Task: estimate the SOGGA result for ordered NbSe₀.₅S₀.₅ (Pmm2, orthorhombic) (1 + 1 superlattice).
Answer: Debye temperature derived from elastic moduli 472.1 K

Task: estimate the DFT (PBEsol) result for In₂Co (I4/mcm, tetragonal).
Answer: Debye temperature derived from elastic moduli 287.6 K

Q: What does rVV10 give for NbTaS (P2₁/m, monoclinic) (2 + 2 superlattice)?
A: The Debye temperature derived from elastic moduli is 297.9 K.

Q: What does DFT (PBEsol) give for VLaN₂ (P4/mmm, tetragonal)?
A: The Debye temperature derived from elastic moduli is 608.6 K.

Q: What does r2SCAN meta-GGA give for RuOsN₄ (Pmn2₁, orthorhombic) (2 + 2 superlattice)?
A: The Debye temperature derived from elastic moduli is 703.5 K.

Q: What does PET-OMat-S (machine-learned potential) give for AgCdZn₄NiFe (Pmmm, orthorhombic) (1 + 1 superlattice)?
A: The Debye temperature derived from elastic moduli is 276.8 K.

Q: What does SevenNet-0 (machine-learned potential) give for BiRu₂Sb (Pmc2₁, orthorhombic) (1 + 1 superlattice)?
A: The Debye temperature derived from elastic moduli is 199.8 K.

Task: estimate the r2SCAN meta-GGA result for CrB-type nickel monoboride.
Answer: Debye temperature derived from elastic moduli 683.5 K